Simulation summary

TaNbW in Fmm2 / r2SCAN / states at the Fermi level 0.93 per eV per atom